Simulation summary

With EAM (force field), we obtain for tetragonal Co3FeNi3Pt (space group P4mm) (remark: without LO-TO splitting) a top zone-centre optical mode of 306 cm^-1.